Calculated properties

- Zr4CO3 (Pm-3m): TM (remark: doubtful: the cell and its end members may not have kept one structure) energy of mixing from ZrC and ZrO in the Fm-3m structure -93.76 meV/atom